DFT results

Q: What does DFT-r2SCAN give for ordered Au₃In₀.₅Al₀.₅ [C2/m]?
A: The unscreened intraband plasma energy is 7.44 eV, the lowest of the three principal unscreened plasma energies is 6.72 eV, the plasmonic quality factor −ε1/ε2 at 633 nm is 1.2, the fraction of incident sunlight absorbed by an opaque specimen is 23 %, the daylight transmittance of a 10 nm film is 32 % and the width of the energy range where the principal components of Re ε differ in sign is 0.00 eV.

Task: estimate the r2SCAN+rVV10 result for K₂Cu₂USe₄ [C2/m].
Answer: electric field gradient (EFG) Vzz at potassium nuclei -0.85 ×10²¹ V/m², electric field gradient asymmetry η at the potassium nucleus 0.19, unsigned quadrupole coupling constant (QCC) of K 1.24 MHz, highest zero-field quadrupole resonance frequency of the K nuclei 0.623 MHz, electric field gradient (EFG) Vzz at copper nuclei 1.27 ×10²¹ V/m² and electric field gradient asymmetry η at the copper nucleus 0.88

Q: What does DFT-r2SCAN give for Ca₄Au₃Si [Pmm2]?
A: The elastic constant C44 is 25.1 GPa, the elastic constant C55 is 16.6 GPa and the elastic constant C66 is 34.0 GPa.

Task: estimate the DFT-r2SCAN result for YPtAg [P-1].
Answer: ρ × λ (worst axis) 24.4 ×10⁻¹⁶ Ω m²

Q: What does DFT-r2SCAN give for La4ScGa5 [P4/mmm]?
A: The plasma energy is 3.24 eV, the Fermi-surface rms average of vF is 4.74 ×10⁵ m/s, the figure of merit ρ0λ is 26.4 ×10⁻¹⁶ Ω m², the minimum plasma energy ħω_p is 2.38 eV, the maximum plasma frequency is 3.60 eV and the ρλ along the most favorable axis is 21.4 ×10⁻¹⁶ Ω m².

Q: What does DFT-r2SCAN give for Pt₂Ag₅Au₅ [C2/m]?
A: The intensity reflection coefficient at 450 nm is 54 %, the intensity reflection coefficient at 550 nm is 59 %, the intensity reflection coefficient at 633 nm is 65 % and the intensity reflection coefficient at 650 nm is 66 %.

Task: estimate the r2SCAN+rVV10 shifted to the HSE06 gap result for C10H16O2 [P21].
Answer: threshold energy for direct absorption of 1 per micrometer 6.20 eV, calculated onset–gap separation (E_onset − E_gap) 0.01 eV, threshold energy for direct absorption of 10 per micrometer 6.26 eV, α at 589 nm (direct transitions only) 0.00 per μm and ideal PCE at 0.5 μm absorber thickness (direct transitions only) 0.0 %

Q: What does DFT-HSE06 give for C5H10N2O6 [P21]?
A: The calculated min. direct gap is 6.58 eV and the calculated band gap including spin-orbit coupling is 6.58 eV.

Task: estimate the DFT-r2SCAN result for Sc₃PdZn₃Ge₂ [P-62m].
Answer: perceptual lightness L* 75, CIELAB a* 3, b* coordinate in CIELAB colour space -2 and C* (CIELAB color) 4

Q: What does DFT-r2SCAN give for RhIr₃ [I4/mmm]?
A: The rhodium 4d occupation number per atom is 8.1, the Rh 4d-band center vs. EF (occupied states) is -3.49 eV, the iridium 5d occupation number per atom is 7.8 and the Ir 5d-band center vs. EF (occupied states) is -3.87 eV.

Task: estimate the r2SCAN+U result for Na₆NiCl₈ [Fm-3m].
Answer: energy above hull (E_hull) 6 meV atom⁻¹ and density ρ 2.33 g/cm^3

Task: estimate the DFT-r2SCAN result for Zr₂Zn₃In₃ [Pmmm].
Answer: zirconium 4d occupation number per atom 3.6, Zr 4d-band center vs. EF (occupied states) -1.91 eV, zinc 3d occupation number per atom 9.9, Zn 3d-band center vs. EF (occupied states) -7.47 eV, indium 5s occupation number per atom 1.2 and In 5s-band center vs. EF (occupied states) -6.14 eV

Q: What does DFT-r2SCAN give for Ni₃Zn₂Ga [P4/mmm]?
A: The gallium 4p occupation number per atom is 2.6 and the Ga 4p-band center vs. EF (occupied states) is -4.79 eV.

Q: What does r2SCAN+rVV10 give for Pu₂SeS₂ [Immm]?
A: The average volume per atom is 29.7 A^3/atom.

Task: estimate the r2SCAN+rVV10 result for GdZnInTe₃ [Cmcm].
Answer: unsigned quadrupole coupling constant (QCC) of Zn 5.53 MHz, highest zero-field quadrupole resonance frequency of the Zn nuclei 1.53 MHz, electric field gradient (EFG) Vzz at indium nuclei -2.30 ×10²¹ V/m², electric field gradient asymmetry η at the indium nucleus 0.04, unsigned quadrupole coupling constant (QCC) of In 42.9 MHz and highest zero-field quadrupole resonance frequency of the In nuclei 7.15 MHz

Task: estimate the GW (G0W0@r2SCAN) result for AgAlGeS4 [I-4].
Answer: calculated energy gap 3.69 eV